CoNiCu4Al4 [Cm], uniaxial [001] strain of +1% by MS1 → density of states within about 0.2 eV of the Fermi energy 0.500 states/eV per atom
Zr5Te4 [I4/m], uniaxial [100] strain of +3% by PBEsol → density of states within about 0.2 eV of the Fermi energy 0.620 states/eV per atom, total energy per atom referenced to zero strain 5.240 meV atom⁻¹, applied uniaxial stress (σ > 0 for tension) 2.231 GPa
Sr2Pd3ZnGe4 [P-4m2], uniaxial [001] strain of +0.5% by HSE06 → density of states within about 0.2 eV of the Fermi energy 0.366 states/eV per atom, total energy per atom referenced to zero strain 0.176 meV atom⁻¹, applied uniaxial stress (σ > 0 for tension) 0.338 GPa
LaLu3As4 [Cmmm] by TM → density of states within about 0.2 eV of the Fermi energy 0.110 states/eV per atom